Calculated properties

Q: What does HSE06 give for an ultrathin sheet of MoO2 (+1% in-plane biaxial strain)?
A: The computed minimum direct band gap is 2.604 eV.

Q: What does revTPSS give for orthorhombic TeMoO6 in No. 38 (remark: doubtful)?
A: The N(E) within ~0.2 eV of EF is 0.090 states/eV per atom.